| crystal | symmetry | case | method | remark | density of states within about 0.2 eV of the Fermi energy [states/eV per atom] |
|---|---|---|---|---|---|
| AgInBi | Immm, #71 | (001) surface plane, 17.6 Å thick layer | r2SCAN+SOC | doubtful | 0.433 |
| Ca2Mg5Y | I4/mmm, #139 | - | r²SCAN | - | 0.681 |